orthorhombic RuPt (Pmmn, no. 59) was studied in HISS, where its electronic density of states near the Fermi level (within about 0.2 eV) equals 0.647 states/eV per atom and its Fermi velocity averaged over the Fermi surface equals 6.494 10⁵ m/s.
Within WC, trigonal ordered Hf₁.₅Zr₀.₅Al (P3̄m1, no. 164) is found to have an electronic density of states near the Fermi level (within about 0.2 eV) of 0.907 states/eV per atom.